First-principles data

r²SCAN+rVV10 predicts that the reaction O-H* + Sn(tBu)(NMe2)3 → O-Sn(tBu)(NMe2)2* + HNMe2 (first ligand exchange) on hydroxylated α-Al2O3(0001), with 15.3 bridging OH per nm² (1.37 nm² cell) has a TS bond length of the new H-N bond of 1.18 Å, a TS bond length of the new Sn-O bond of 2.20 Å, a saddle-point distance R(O···H) of the bond broken in the reaction of 1.32 Å and a saddle-point distance R(Sn···N) of the bond broken in the reaction of 2.26 Å. r²SCAN+rVV10 gives the reaction O-SiH2(NEt2)* + H2 → O-SiH3* + HNEt2 (co-reactant's ligand exchange; following O-H* + SiH2(NEt2)2 → O-SiH2(NEt2)* + HNEt2; the grafted Si is bonded to one O of the surface) on OH-terminated α-cristobalite SiO2(101) with 4.9 OH nm⁻² as single silanols (simulation cell of area 1.63 nm²) a TS bond length of the new H-N bond of 1.25 Å, a TS bond length of the new Si-H bond of 1.83 Å, a H-H distance at the transition state (a bond that the reaction breaks) of 1.11 Å, a saddle-point distance R(Si···N) of the bond broken in the reaction of 1.84 Å and a lower bound on the imaginary frequency of the transition state of 1308 cm^-1.